| Formula | Symmetry | System | Functional | Remark | ZPL for capture of a valence-band hole (initial charge state 0) [eV] | Lattice relaxation energy for hole capture by the 0 charge state [eV] | ⟨ħω⟩ (h⁺ capture, initial q = 0) [meV] | Lower bound to the Huang-Rhys S factor for hole capture at a centre in charge state 0 | Classical energy barrier for hole capture by multiphonon emission at charge 0 [eV] | Peak emission energy Eem for hole capture at charge 0 (if radiative) [eV] |
|---|---|---|---|---|---|---|---|---|---|---|
| zinc blende GeSi | No. 216 | interstitial Fe atom | HSE | a lower state may be missing; this method missed its lab check on levels | 0.66 | 0.12 | 37 | 3.3 | 0.57 | 0.53 |